With rev-vdW-DF2, we obtain for La₂Co₂Sn [R3̄m] (remark: doubtful: it includes the strain energy of another functional's geometry) a heat of formation of -0.16 eV/atom.
With GGA-PBEsol, we obtain for HfWB2 [Amm2] a heat of formation of -0.73 eV/atom.
Calculations on ordered SnS₁.₅Te₀.₅ [P3m1] with rev-vdW-DF2 yield a heat of formation of -0.36 eV/atom.
Calculations on VHfS₂Se₂ [C2/m] with r2SCAN+rVV10 yield a heat of formation of -1.31 eV/atom.
With r²SCAN, we obtain for MnAu₂Ag₆ [P1̄] (remark: doubtful: it includes the strain energy of another functional's geometry) a heat of formation of -0.05 eV/atom.
Calculations on Pt₂Si₃ [P4̄c2] with optB88-vdW (remark: doubtful: it includes the strain energy of another functional's geometry) yield a heat of formation of -0.11 eV/atom.
With r²SCAN, we obtain for Mg₂TaN₃ [C2/c] a heat of formation of -1.36 eV/atom.
Calculations on SrIn2S4 [I422] with HSE yield a heat of formation of -1.12 eV/atom.
Calculations on MgSc₂O₄ [Cmce] with mBEEF (remark: doubtful: it includes the strain energy of another functional's geometry) yield a heat of formation of -3.36 eV/atom.
Calculations on CdHgZn₃O₅ [R3m] with r²SCAN yield a heat of formation of -1.22 eV/atom.
With r²SCAN, we obtain for Ti₄Ni₃ [P6/mmm] a heat of formation of -0.33 eV/atom.
Calculations on Sr₅Pd [P4/mmm] with HSE yield a heat of formation of -0.19 eV/atom.
When TlF (Pbcm) is measured, the formation enthalpy is -324.7 kJ/mol (298 K). With r2SCAN+rVV10, we obtain for TlF [Cmcm] a heat of formation of -1.89 eV/atom.
Calculations on Ni₃Ag [Pm3̄m] with GGA-PBEsol yield a heat of formation of 0.22 eV/atom.
With SCAN, we obtain for Hf₂CrMn [Fm3̄m] a heat of formation of -0.06 eV/atom.
Calculations on SrBi₂S₄ [R3m] with MACE-MPA-0+D3(BJ) (machine-learned potential) yield a heat of formation of -0.81 eV/atom.
With r²SCAN, we obtain for Zr2IrRh3 [R-3m] a heat of formation of -0.69 eV/atom.
With GGA-PBEsol, we obtain for WNi8 [I4/mmm] a heat of formation of -0.08 eV/atom.
With HSE, we obtain for ordered ZnS₀.₂₅Se₀.₇₅ [Pmn2₁] a heat of formation of -0.88 eV/atom.
Calculations on Ba3Si2Ge2 [Immm] with r²SCAN yield a heat of formation of -0.58 eV/atom.
With PET-OMat-S (machine-learned potential), we obtain for GaAl₂Bi₃ [P3m1] a heat of formation of 0.08 eV/atom.
With HSE, we obtain for Pb₂SnS₃ [Immm] (initial space group: Immm) a heat of formation of -0.49 eV/atom.
Calculations on Zr7Te [Fm-3m] with RPA@r2SCAN yield a heat of formation of -0.19 eV/atom.
With r²SCAN, we obtain for PtPd₅As [P4/mmm] a heat of formation of -0.22 eV/atom.
Calculations on V₆Ga₂C [I4/mmm] with PET-OMat-S (machine-learned potential) yield a heat of formation of -0.29 eV/atom.
With GGA-PBEsol, we obtain for K₃NbO₄ [I4̄2m] a heat of formation of -2.24 eV/atom.
With PET-MAD-S 1.6 (machine-learned potential), we obtain for ThCr2Si2-type BaRh₂As₂ [I4/mmm] a heat of formation of -0.95 eV/atom.
Calculations on CaMgOS [P6₃mc] with DFT-LDA (remark: doubtful: it includes the strain energy of another functional's geometry) yield a heat of formation of -2.47 eV/atom.
With HSE, we obtain for Ag₂InSbSe₄ [Cmme] (remark: doubtful: it includes the strain energy of another functional's geometry) a heat of formation of -0.30 eV/atom.
With revTPSS, we obtain for MgCd3Te4 [P21/m] (remark: doubtful: it includes the strain energy of another functional's geometry) a heat of formation of -0.41 eV/atom.
With HSE, we obtain for Pb₂SnSiSb₄ [I4̄] a heat of formation of 0.19 eV/atom.
With r2SCAN+rVV10, we obtain for Au₃Ag₆In₂ [C2/m] a heat of formation of -0.11 eV/atom.